compound; space group; theory; remark; electron band mass [m_0]
ZrMnCu2S4; #42; GGA-PBEsol; -; 0.89
HgAu2SiSe4; #121; HISS; -; 0.06
AgScS2; #5; TASK; -; 0.72
VCa2O3; #71; HLE16; doubtful; 3.30